Simulation summary

Calculations on a free-standing (101) slab of polar orthorhombic (Pca21) Hf₀.₅Zr₀.₅O₂ with 7 cation layers (clean slab, c as the polar axis, Hf layers alternating with Zr layers) with PBEsol on r²SCAN+rVV10 geometries (remark: not checked against measurements; includes the effect of the field from its faces' net charge) yield an excess energy per surface area (mean of both faces, relative to the crystal) of 1.810 J/m² and an energy relative to the bulk monoclinic (P21/c) phase of 649.2 meV per cation.

Calculations on antisite disorder in TiSi2 [Cmcm] (long-range order parameter 0.75, where 1 is ordered and 0 random, atoms at rest, averaged over directions) with PBEsol + Kubo-Greenwood (remark: not checked against measurements) yield a residual resistivity of 172 μΩ cm.